First-principles data

a free-standing 6-cation-layer film of hexagonal P-3m1 La2O3 with (0001) faces (indexed on a 3.9 × 3.9 × 6.1 Å cell, 2×2 cell, bare, doped with 1 Lu for La per 53 Å² cell, dopants in the outermost cation layer) was studied in r2SCAN+rVV10 (remark: not checked against measurements), where its ⟨ECoN⟩ of Lu equals 5.9, its mean Lu–ligand bond length equals 2.324 Å, its mean net atomic charge of Lu from Bader analysis equals 2.12 e and its average change in bond vectors far from the dopants equals 0.03 Å.